DFT results

## Ir_5 cluster on the clean m-ZrO₂(1̄11) surface, lowest-energy 3D or upright configuration
r2SCAN+rVV10 results
min. d(Ir–Ir), intracluster: 2.45 angstrom
d_min(O_surf): 1.99 angstrom
overall charge state of the cluster from Bader charge analysis: 0.01 e
μ_spin(cluster), Hirshfeld: 2.8 μ_B
adhesion energy from a single-point free-cluster reference at the supported geometry (positive if bound): 8.16 eV